α-cristobalite SiO2(101) with a single-silanol density of 4.9 nm⁻², band of the symmetric Si-C stretch of CH3 bonded to Si (one mode per cell) at the reacting site after the step O-H* + SiMe3(NMe2) → O-SiMe3* + HNMe2, simulation cell of 1.6 nm² by r2SCAN+rVV10 (remark: not checked against measurements; the product may have lower forms; less sure, as it couples to atoms that were held) -> infrared intensity per cell for polarization perpendicular to the surface 4.8 km/mol